Simulation summary

formula & space group & system & theory & remark & result \\
\hline
reduced-density amorphous InGaZnO4 (ρ = 5.53 g cm⁻³) & - & O atom (neighbours Ga at 1.83 Å (which has 4 O), Zn at 1.98 Å (4 O), Zn at 1.99 Å (4 O), In at 2.35 Å (6 O); 3.59 Å from the defect) at an O vacancy holding one H (charge 0; as H on metal; the missing O was bonded to 1 Ga and 2 Zn; nearest metals Zn at 1.6 Å, Zn at 1.8 Å, Ga at 2.2 Å, Zn at 3.3 Å and Ga at 3.3 Å) & r2SCAN & not checked against measurements; a learned potential made the glass; this form is never the stable one in HSE06 & isotropic ¹⁷O hyperfine constant a_iso -46.9 MHz; ¹⁷O HFC tensor principal value of least magnitude -39.0 MHz; principal ¹⁷O hyperfine coupling constant of intermediate magnitude -39.1 MHz; ¹⁷O hyperfine principal value (largest in magnitude) -62.7 MHz \\
Nb_Rh in RhAl(110) (Al/Rh-terminated, site depth 2.3 Å) & - & - & r2SCAN+rVV10 on rescaled rev-vdW-DF2 geometries & the same calculation in rev-vdW-DF2 missed its lab check on pure metals & Nb-for-Rh substitution energy vs. solid niobium and rhodium 2.62 eV; seg. energy (ref. like site at depth 4.3 Å, negative favors this site) -0.86 eV \\
single Fe adatom at a densely packed step edge of Ni(100) & - & - & transition-state theory on RPBE & the same calculation in r2SCAN+rVV10 missed its lab check on barriers & hop-over (roll-over) step-descent rate per path at 25 °C 6.4e-06 s⁻¹; hop-over (roll-over) step-descent rate per path at 100 °C 0.024 s⁻¹; hop-over (roll-over) step-descent rate per path at 250 °C 280 s⁻¹; hop-over (roll-over) step-descent rate per path at 400 °C 50000 s⁻¹ \\
diffusion of the pair of substitutional Co and a vacancy on Ni sites along the Σ3 (111)[1-10] symmetric tilt grain boundary in CsCl-type NiAl & - & - & RPBE & not checked against measurements & defect formation energy at the boundary minus that of the same defect in bulk NiAl -0.17 eV \\
W5Si3 & I4/mcm & interstitial N next to a vacancy of W, vacancy on the 16k W site, in a hole beside the vacant site & LAK + defect scattering theory & not checked against measurements; spin-orbit coupling would change it & Δρ0,avg/c in the dilute limit 59.6 μΩ cm per at.% \\
bare Cu2O(111) surface & - & C atom (in C4H10AlO; bonded to 3 H and C) of reacted AlMe2(OiPr) (split into C4H10AlO (on Cu and O) and CH3 (on O)), adsorbate coverage of 0.81 per nm² & HSE06 ΔSCF on r2SCAN+rVV10 geometries & its lab check passed, but had no case like this; another termination may be more stable; the surface is metastable, as it has a lower form; includes a rearrangement of the slab; other products may be lower & EB(C 1s) (adsorbate-free surface E_vac = 0, calibrated to one experimental line) 290.19 eV \\
SiO2(101) (α-cristobalite, 4.9 single silanols/nm²) & - & reaction O-SiH2I* + N2O → O-SiHI(OH)* + N2 (oxidant's insertion; following O-H* + SiH2I2 → O-SiH2I* + HI; the grafted Si is bonded to one O of the surface), in-plane supercell area of 1.63 nm² & r2SCAN+rVV10 & - & TS partial charge on the reacting H atom (Hirshfeld partitioning) -0.02 e; TS partial charge on the reacting N atom (Hirshfeld partitioning) 0.17 e; TS partial charge on the reacting O atom (Hirshfeld partitioning) -0.10 e; vacuum-aligned highest occupied eigenvalue of the slab in the final state without any gas-phase product -7.45 eV; post-reaction slab LUMO (vs. vacuum, any volatile product removed) -1.56 eV \\
second transition state in the aqueous cleavage of the Si-N bond of Si(SiH3)3-NHSiH3 (a cluster model of silicon-rich nitride) by water & - & 3 further explicit waters, in pure water, associative path; at this point: Si-N breaks and H transfer & ωB97M-V/SMD//B3LYP-D4 & - & Wiberg bond index (WBI) for the Si-N bond to the departing group 0.65; q_IAO(central Si) 0.67 e; IAO partial charge of the leaving nitrogen atom -1.05 e \\
Br-covered Ir(100) at a coverage of 13.6 Br atoms/nm², starting from the clean surface & - & reaction Br(g) → Br(surface), surface area of 1.18 nm² per cell & RPBE//r2SCAN+rVV10 & r2SCAN+rVV10 missed its lab check; a rebuilt layer, which a real surface needn't reach & mean ΔE_rxn from zero up to this coverage -1.75 eV \\
amorphous Ga-Zn mixed oxide with a molar Ga-to-Zn ratio of 1:2 & - & Ga atom (bonded to 4 O at 1.81 to 1.97 Å), non-defective cell, melt-quench realization 3 & r2SCAN with semicore states & such values missed their lab check; a learned potential made the glass & ⁷¹Ga quadrupole coupling C_Q (eQV_zz/h) 27.9 MHz \\
amorphous 2:3:1 indium-gallium-zinc oxide & - & O atom (neighbours Zn at 1.96 Å (which has 4 O), Zn at 2.02 Å (4 O), In at 2.15 Å (5 O), In at 2.20 Å (5 O)), quenched structure 1, no defects, broadening of 1 eV, energy axis shifted so the ZnO peak matches experiment & r2SCAN with a full core hole & such values missed their lab check; a learned potential made the glass & O K-edge absorption onset at a cross section of 0.25 Mb 531.81 eV; centroid energy of the O K-edge absorption spectrum between 528 and 548 eV 538.62 eV; O K-edge XANES peak energy (peak 1 of 3) 533.0 eV; O K-edge NEXAFS peak energy (2nd peak out of 3) 535.2 eV; O K-edge XANES peak position (peak 3 of 3) 545.9 eV \\
SiHI3* on Si-terminated HfSi(210) (cell axes b < c < a) & - & - & optB88-vdW//rev-vdW-DF2 & the same calculation in rev-vdW-DF2 missed its lab check; an adsorbate has partly split; some starts fell apart, so it may be short-lived & Ead (negative = bound) -2.55 eV; energy of formation from HI(g), SiH4(g) and H2(g) -4.61 eV \\
incoming I atom adsorbed on Ru(0001) with 2.0 CH2CHCHCH2 per nm² already on the surface & - & in-plane cell area 1.02 nm² & RPBE//rev-vdW-DF2 & the same calculation in rev-vdW-DF2 missed its lab check on clean surfaces & Ead (negative = bound) -2.90 eV; change in adsorption energy relative to the clean surface (positive = weaker binding) 0.08 eV \\
SiO2 on Si0.5Ge0.5(001) with the in-plane lattice parameter of the Si0.5Ge0.5 fixed to that of Si & - & Si dangling bond (backed by two Si and one Ge, a centre of the Pb family) near the interface, 0.9 Å into the Si0.5Ge0.5 from interface 1, total charge 0, reaction: Si-H → bare Si + H in a nearby bond & RPBE & one path at one site in one model; more than one step, with one saddle converged; the products have a lower arrangement; the same calculation in HSE06 missed its lab check & Ea,rev 0.53 eV \\
gaseous TaCl3(OiPr)2 & - & name: trichlorodiisopropoxotantalum & PBE0-D3(BJ)//ωB97X-D3(BJ) & not checked against measurements & vertical ionisation energy (VIE) 9.94 eV; adiabatic ionization energy 8.97 eV; vertical electron affinity 1.04 eV; adiabatic electron affinity (AEA) 1.44 eV; anion vertical electron detachment energy (VEDE) 1.89 eV \\
TaC & Fm-3m & Br interstitial defect, ground-state configuration, Br kicks out C and occupies its site, 6 C + 6 Ta neighbours, host C off lattice sites, μ_Br from Br2(g) & r2SCAN+rVV10 on rescaled r2SCAN geometries & not checked against measurements; the small cell strains the interstitial, raising its energy & heat of solution without zero-point correction 10.33 eV; zero-point-corrected dissolution energy (zero-point term from r²SCAN) 10.36 eV \\